Calculated properties

compound & space group & system & method & remark & result \\
\hline
the reaction Al(CH3)2Cl* + RuCl2(CO)3* → Al(CH3)2Cl2* + RuCl(CO)3* on Al/Ru-terminated RuAl(110) & - & - & harmonic transition-state theory on RPBE//rev-vdW-DF2 & a lower minimum lies just before the saddle; only an estimate, as no saddle converged; further bonds break past the saddle & log10 of the forward rate coefficient in s⁻¹ per surface site at 200 °C, for unit coverages of the reactants 9.8; log10 of the forward rate coefficient in s⁻¹ per surface site at 300 °C, for unit coverages of the reactants 10.1; log10 of the forward rate coefficient in s⁻¹ per surface site at 400 °C, for unit coverages of the reactants 10.4 \\
atomistic model 2 of the all-amorphous SiO2-on-InGaZnO4 stack & - & added F atom (bonded to 1 Si at 1.92 Å and 1 In at 2.19 Å with an angle of 100°; 1.4 Å into the amorphous SiO2 from the interface) at an O vacancy with added 2 F (charge 0; 1.8 Å into the amorphous SiO2 from the interface) in a stack & PBEsol ΔSCF on HSE06 geometries & atoms' shifts narrowly missed their lab check; one small model of the interface & F 1s core level to amorphous InGaZnO4 VBM energy separation (calibrated to one measured peak) 683.10 eV \\
F/Au(111) with 20.6 F atoms nm⁻² adsorbed on the originally clean surface & - & removal of one surface atom as AuF(g), 0.87 nm² surface cell & r2SCAN+rVV10 & not checked against measurements; a rebuilt layer, which a real surface needn't reach; an upper bound & lowest removal energy found among the sites, with any ligands supplied by the surface 3.23 eV \\
amorphous Ga-Zn oxide (Ga:Zn = 1:1) & - & nearest metal to an H on metal at an O vacancy holding two H (charge 0) & r²SCAN & such values missed their lab check; a learned potential made the glass; some sites include a lasting rearrangement of the glass & max abs(C_Q) of ⁷¹Ga for 9 sites with Ga as that atom 32.4 MHz; std. dev. (1σ) of abs(C_Q) for ⁷¹Ga over 9 sites where the atom is Ga 7.3 MHz; ⁷¹Ga mean absolute C_Q over 6 sites bonded to 3 O and 1 H 20.4 MHz; ⁷¹Ga mean absolute C_Q over 3 sites bonded to 4 O and 1 H 19.2 MHz \\
Ta2N & P-31m & Fe incorporated on the N sublattice, lowest-energy inequivalent site & RPBE on r2SCAN geometries & not checked against measurements & solution energy of Fe relative to bulk Fe and N2 5.45 eV \\
*Hf(NH2)Br4 → *Hf(NH)Br4 + *H on the Hf/N-terminated HfN(100) facet & - & - & optB88-vdW//rev-vdW-DF2 & this method puts whole depositions too far uphill & surface reaction energy ΔE, each adsorbate in its own cell -0.36 eV \\
amorphous In-Ga-Zn oxide (In:Ga:Zn = 1:4:1) & - & O atom (bonded to 1 In, 2 Ga and 1 Zn; 3.02 Å from the defect) at interstitial H (charge -1; as a hydroxyl; nearest metals Ga at 2.3 Å, Ga at 2.5 Å, Ga at 2.5 Å, Ga at 2.6 Å and Ga at 2.7 Å) & r²SCAN & such values missed their lab check; a learned potential made the glass; it may ionize in a larger cell; metals trap two of the electrons, and in HSE06 such forms are almost never as stable as charge +1 & C_Q(¹⁷O) 1.54 MHz; electric field gradient asymmetry parameter 0.60 \\
N_2O≡Si• dangling bond with added Br, near the Si4O5N2/Si(001) interface & - & distance from interface 1 into the amorphous Si4O5N2: 1.9 Å & HSE06 & one site in one model; the site was built around H, so may be tight; a lower structure may be missing; not checked against measurements & energy of the passivation reaction with respect to free Br2 molecules, for a Fermi level at the center of the Si bandgap (negative values exothermic) -1.86 eV; HBr passivation energy E_pass with 1/2 H2 evolved (EF = Ev + Eg/2 of Si, exothermic if negative) -1.31 eV \\
the reaction cyclo[C(CHCH2)CHCHCHCH]* → cyclo[C(CHCH)CHCHCHCH]* + H* on Rh(100) & - & - & r2SCAN+rVV10//rev-vdW-DF2 & not checked against measurements & surface reaction energy ΔE, each adsorbate in its own cell -0.06 eV \\
β-Ga2O3 (space group C2/m) doped with 6.3×10²⁰ cm⁻³ Ti substituting for 1.67% of the Ga & - & periodic neutral doping, 6 O neighbour shell, cell fixed at the r2SCAN lattice of the undoped host & r²SCAN & not checked against measurements; dopant states pin the Fermi level, so the carrier count is an estimate & SOC correction to EF − EC in a rigid-band model of the pristine host at equal electron density 0.000 eV \\
gas-phase dissociation MgCp(vinyl) → Mg(vinyl) + Cp & - & - & CCSD(T)//ωB97X-D3(BJ) & not checked against measurements & bond dissociation energy at 0 K 3.73 eV \\
ordered Ga0.75Al0.25P & P-43m & Li interstitial, alloy with an ordered atomic arrangement & r2SCAN with HSE06 band edges + a hydrogenic model with r2SCAN's band mass & a lower state may be missing & (+/0) defect level above the top of the valence band 2.25 eV; (+/0) defect level below the bottom of the conduction band 0.04 eV \\
Ru(0001)/w-Al0.67Sc0.33N(0001)/Ru(0001) junction in short circuit & - & 8 cation planes thick, ordered alloy with zigzag chains of the rarer cation, hcp Ru strained to fit the film, abrupt single-domain model, with 2/3 N added for each outermost cation at its top interface & RPBE on r2SCAN+rVV10 geometries & not checked against measurements & interface-averaged electron Schottky barrier in the up-polarized state minus that in the down-polarized state -0.22 eV; net energy change on reversing the polarization from down to up -1.84 J m-2 \\
wurtzite AlN & P63mc & Ir on Al's site, charge -1, spin 3/2, about C3v symmetry, nucleus: N with 3 Al at 1.84 to 1.85 Å and 1 Ir at 2.14 Å, 2.14 Å from the atom with the most spin, mean of 3 alike & PBEsol on HSE06 geometries & - & ¹⁴N Fermi contact hyperfine constant 4.88 MHz; ¹⁴N dipolar HFCC A_dip (A∥ = A_iso + 2A_dip) 1.49 MHz; ¹⁴N nuclear quadrupole coupling constant 1.73 MHz; spin-up minus spin-down electron count in the atom's Voronoi cell 0.197 electrons \\
Si(OH)(CH3)(OSiH3)2 + H2O2 → Si(OH)(OCH3)(OSiH3)2 + H2O (in water) & - & 1 molar in pure water, molecules treated as undissociated, explicit solvent omitted & PBE0-D3(BJ)/SMD//B3LYP-D4 & checked against only a few measurements & reaction Gibbs energy ΔrG at 25 °C -315.8 kJ/mol \\
0.25 ML O(hcp)/Ru(0001)-(2×2) & - & C atom (in C13H17HfO; bonded to 3 H and C; 3.1 Å above the adsorbate-free surface's top heavy atom) of reacted Hf(MeCp)2Me(OMe) (split into C13H17HfO (on O) and CH3 (on Ru)), coverage 0.57 × 10¹⁴ cm⁻² & r2SCAN ΔSCF on r2SCAN+rVV10 geometries & not checked against measurements; other products may be lower & core-level C 1s binding-energy shift (relative to C bonded to 3 H and C in gaseous Hf(MeCp)2Me(OMe), after adding the adsorbate-free surface's work function) -0.30 eV; initial-state part of the C 1s shift (relative to C bonded to 3 H and C in gaseous Hf(MeCp)2Me(OMe), after adding the adsorbate-free surface's work function) 1.05 eV; final-state (screening) part of the C 1s shift (relative to C bonded to 3 H and C in gaseous Hf(MeCp)2Me(OMe), after adding the adsorbate-free surface's work function) -1.35 eV \\